{"formula": "lanthanum yttriate", "sg": "R-3", "case": "-0.75% biaxial strain in the (11-20) plane", "xc": "DFT-r2SCAN", "E(ε) − E(0) [meV/atom]": 0.981, "average in-plane stress (tensile positive) [GPa]": -1.317}
{"formula": "Zn2CdSTe2", "sg": "C222", "case": "+2% biaxial strain in the (001) plane, other dimensions held", "xc": "MACE-MPA-0 (machine-learned potential)", "E(ε) − E(0) [meV/atom]": 6.261, "average in-plane stress (tensile positive) [GPa]": 1.900}
{"formula": "GaIn5As3Sb3", "sg": "Pmm2", "case": "+1.5% biaxial strain in the (100) plane, other dimensions held", "xc": "DFT-PBEsol", "E(ε) − E(0) [meV/atom]": 4.818, "average in-plane stress (tensile positive) [GPa]": 1.670}
{"formula": "chalcopyrite zinc germanium diphosphide", "sg": "I-42d", "case": "+3% uniaxial strain along [110]", "xc": "DFT-PBEsol", "E(ε) − E(0) [meV/atom]": 6.733, "axial stress under uniaxial loading (tensile positive) [GPa]": 3.660}